Computed values

rev-vdW-DF2 run on tetragonal MgNa2SnTe4 in I-4 finished: hole mass (harmonic mean over directions) = 0.459 m_e
revTPSS run on tetragonal ZrRhCuSi2 in I-4m2 finished: volume = 14.5 Å³/atom
r2SCAN run on trigonal LaCoPoO6 in P312 finished: calculated band gap = 1.27 eV
r2SCAN run on tetragonal K2SrSnTe4 in I-42m, -1.5% uniaxial strain along [100] (remark: doubtful) finished: mean electronic relative permittivity = 6.005, long-wavelength refractive index (mean over directions) = 2.450
LDA run on trigonal Ta2Nb3CN4 in P3m1 finished: density of states within about 0.2 eV of the Fermi level = 0.294 states/eV per atom
HSE06 run on La3CaAu in Pm-3m, on the lattice of Sr3CaAu finished: calculated band gap = 0.00 eV
B1WC run on SrSeO4 in I41/a, -2.25% biaxial strain in the (001) plane, other dimensions held finished: calculated band gap = 5.67 eV
r2SCAN run on TiRuNi2 in P4/mmm finished: resistivity times mean free path, ρλ (in the basal plane) = 9.658 10⁻¹⁶ Ω m², resistivity times mean free path, ρλ (along c) = 6.616 10⁻¹⁶ Ω m²
rVV10 run on triclinic Bi2AsPSe8 in P1 finished: lowest optical phonon at the zone centre (negative if imaginary) = 32.97 cm⁻¹
MACE-MPA-0+D3(BJ) (machine-learned potential) run on trigonal Cd5HgSe4Te2 in P3m1 (remark: without LO-TO splitting) finished: top optical phonon = 182 cm-1
optB88-vdW run on tetragonal PdAuIn4 in P4/mmm finished: energy of formation = -0.29 eV/atom
DD-RSH-CAM run on tetragonal BaCa3Se4 in P4/mmm, at 2 GPa finished: calculated band gap = 3.37 eV